Computed values

Formula; Symmetry; Case; Method; Result
Hf₂Si; I4/mcm; ε = +3% along [100], all other strain components zero; SCAN; N(E) within ~0.2 eV of EF 0.395 states/eV per atom
MgCo2Sn; P4/mmm; -; mBEEF; "N(E) within ~0.2 eV of EF 0.495 states/eV per atom; average Fermi velocity 2.240 10⁵ m/s"
Au₃AgSn₃; Cm; -1% isotropic strain within the (100) plane; TM; "N(E) within ~0.2 eV of EF 0.354 states/eV per atom; average in-plane normal stress (+ tensile, − compressive) -1.055 GPa"
AuNiO₂; C2/c; -; DFT-r2SCAN; "N(E) within ~0.2 eV of EF 0.396 states/eV per atom; spin polarization around the Fermi energy 78.37 %; maximum local spin moment 1.203 μB"
TiNi₂; Immm; -; DFT-PBEsol; "N(E) within ~0.2 eV of EF 0.665 states/eV per atom; average Fermi velocity 3.120 10⁵ m/s"
TaW₆Ru; P4/mmm; -; rev-vdW-DF2; N(E) within ~0.2 eV of EF 0.719 states/eV per atom
AgPt; P4/mmm; -; DFT (LDA); N(E) within ~0.2 eV of EF 0.684 states/eV per atom
BaIrRhP₂; I4̄m2; -; rMGGAC; N(E) within ~0.2 eV of EF 0.477 states/eV per atom
Co3CuNi2; P3m1; on the lattice of Co3PtNi2; N12; "N(E) within ~0.2 eV of EF 1.140 states/eV per atom; spin polarization around the Fermi energy -72.34 %; maximum local spin moment 1.639 μB"
1T-TaS2; P-3m1; -; r2SCAN+rVV10; "N(E) within ~0.2 eV of EF 0.506 states/eV per atom; average Fermi velocity 5.308 10⁵ m/s"
HfTaAl; P63/mmc; -; BEEF-vdW; "N(E) within ~0.2 eV of EF 0.382 states/eV per atom; Hill-averaged shear modulus GH 75.78 GPa; E_VRH 193.9 GPa; stiffness matrix element C11 257.0 GPa; stiffness matrix element C12 119.6 GPa; stiffness matrix element C13 58.21 GPa"
PtCu₅Co₄; P3m1; -; GAM; "N(E) within ~0.2 eV of EF 0.791 states/eV per atom; spin polarization around the Fermi energy -61.40 %; maximum local spin moment 1.787 μB"